Simulation summary

Crystal & Space group & System & Method & Remark & Result \\
\hline
Nb4Li3 & P6/mmm & - & PBEsol & without LO-TO splitting & highest optical phonon frequency at Γ 586 cm-1 \\
TiNbIn & I4mm & on the lattice of HfNbIn & rev-vdW-DF2 & - & DOS within ~0.2 eV of E$_{F}$ 1.317 states/eV per atom; mean Fermi velocity ⟨v$_{F}$⟩ 2.235 10⁵ m/s \\
MgAuPtAl & No. 216 & - & PBEsol & - & min. optical phonon freq. at Γ (imag. as negative) 77.82 cm-1; electron-phonon coupling parameter 0.615; electron mean free path at 300 K 12.19 nm \\
InGaAlSb$_{3}$ & No. 8 & - & r2SCAN & without LO-TO splitting & highest optical phonon frequency at Γ 311 cm-1 \\